When ZnPtSr₂ (100) (P2₁/m, #11) (t_film = 5.8 Å) is calculated with r2SCAN, the average nearest-neighbor distance is 2.830 Å, the separation of the film's two opposite outermost atomic planes is 3.487 Å and the minimum atomic pair distance r_min is 2.607 Å.